MACE-MPA-0 (machine-learned potential) run on Hg₃PbTe₄ (P4̄3m, #215) finished: formation enthalpy = -0.18 eV/atom
r²SCAN run on CdMnNi₆ (P6̄m2, #187) finished: formation enthalpy = 0.01 eV/atom
PBEsol run on NbNiPt₂ (I4/mmm, #139) finished: formation enthalpy = -0.62 eV/atom
LDA run on Al₂In₂N₃Sb (R3m, #160) (remark: doubtful: it includes the strain energy of another functional's geometry) finished: formation enthalpy = -0.78 eV/atom
PBEsol run on AuLaSb₂Zn (P3m1, #156) finished: formation enthalpy = -0.57 eV/atom
HSE06 run on MoNi₂Zn (P4/mmm, #123) (remark: doubtful: it includes the strain energy of another functional's geometry) finished: formation enthalpy = -0.06 eV/atom
LDA run on MoZrVS6 (P3m1) (remark: doubtful: it includes the strain energy of another functional's geometry) finished: formation enthalpy = -1.09 eV/atom
optB88-vdW run on Ni₂PdPtSi₄ (P1, #1), P1-ordered, unlike-pair fraction 67% (remark: doubtful: it includes the strain energy of another functional's geometry) finished: formation enthalpy = -0.46 eV/atom
N12 run on Rh7Al (Fm-3m) finished: formation enthalpy = -0.27 eV/atom
PBEsol run on Al₆Co₂CuRh₂Ru (Pmm2, #25) finished: formation enthalpy = -0.72 eV/atom
r²SCAN run on Ni3Au2Ga (Cmmm) finished: formation enthalpy = -0.09 eV/atom
WC run on GeLaPd₂Sb (P4/nmm, #129) finished: formation enthalpy = -0.89 eV/atom
r²SCAN run on TiCo2Ni (I-4m2) (remark: doubtful) finished: formation enthalpy = -0.25 eV/atom
HSE06 run on C₄MoTi₂Zr (C2/m, #12) finished: formation enthalpy = -0.73 eV/atom
OFR2 run on IrMoSi (P6̄2m, #189) finished: formation enthalpy = -0.45 eV/atom
SevenNet-0 (machine-learned potential) run on Nb2Cr4Mo3 (P-3m1) finished: formation enthalpy = -0.03 eV/atom